DFT results

* LaCuTeS in R-3m: r2SCAN+rVV10 density-of-states mass of conduction electrons 0.43 m_0, Nc at room temperature 7.1e+18 cm^-3, energy separation to the next conduction band 0.68 eV, hole mass 0.83 m_0, density-of-states mass md* for holes 2.5 m_0, effective density of states in the valence band at room temperature 9.9e+19 cm^-3
* Ca3Al3N5 in #2: HSE06 calculated smallest direct band-gap energy Eg,dir 3.95 eV, calculated band gap including spin-orbit coupling 3.81 eV
* VMoN2 in #194: r²SCAN stiffness matrix element C11 539 GPa, stiffness matrix element C12 147 GPa, stiffness matrix element C13 153 GPa, stiffness matrix element C33 713 GPa, stiffness matrix element C44 222 GPa
* ZnTiO3 in #2: r²SCAN stiffness matrix element C11 169 GPa, stiffness matrix element C12 41.2 GPa, stiffness matrix element C13 47.3 GPa, stiffness matrix element C22 129 GPa, stiffness matrix element C23 49.5 GPa, stiffness matrix element C33 83.4 GPa
* Ni2Au in #227, 197Au Mössbauer spectrum: r²SCAN QS(Au) 0.00 mm/s
* La2RuSi3 in #69: r²SCAN plasma frequency 2.44 eV, Fermi velocity vF (rms) 2.62 ×10⁵ m/s, resistivity–mean free path product (ρλ) 24.0 ×10⁻¹⁶ Ω m², ħω_p,min 2.19 eV, maximum plasma frequency 2.80 eV, ρ0λ along the best axis 19.9 ×10⁻¹⁶ Ω m²
* MnTi2S6 in C2/m: r2SCAN+rVV10 me* 0.78 m_0
* SrGa3Ge in I4mm: r²SCAN worst-axis ρ0λ 65.1 ×10⁻¹⁶ Ω m²